First-principles data

Compound; Symmetry; Case; Method; Remark; Result
TiPdAl intermetallic; P6_3/mmc; (10-11) facet, outermost layer Pd, subsurface Ti; r2SCAN; -; electron work function 4.15 eV
Ba2Si3O8; P21/c; O vacancy, site 4e at 0.23 0.23 0.48; r2SCAN with HSE06 band edges; further charges may be stable; "unpaired electron number in the q = +2 state 0.00; unpaired electron number in the q = +1 state 1; unpaired electron number in the q = 0 state 0.00"
monoclinic ZrO2; P21/c; Ca on Zr's site next to La on Zr's site; HSE06; "the host may rearrange around Ca_Zr–La_Zr(+2); the host may rearrange around Ca_Zr(0); the host may rearrange around La_Zr(+2)"; binding energy (Fermi level at the host's own trapped hole's level, isolated defects minus complex) 0.81 eV
Al5C3N; P6_3/mmc; B_C, site 2a: 0 0 0; r2SCAN with HSE06 band edges; further charges may be stable; "unpaired electron number in the q = 0 state 1; unpaired electron number in the q = -1 state 0.00"